First-principles data

Crystal & Case & Theory & Remark & E(+5/+4) - E$_{VBM}$ [eV] & E$_{CBM}$ - E(+5/+4) [eV] \\
\hline
Y$_3$Al$_5$O$_{12}$ garnet & interstitial tantalum ($\mathrm{Ta_{i}}$) & DD-RSH-CAM & a lower state may be missing; spin-orbit coupling matters here, and is left out; less sure for a partly filled d or f shell; an unsure finite-size correction; the host's gap may be too wide; this method missed its lab check & 4.10 & 3.98 \\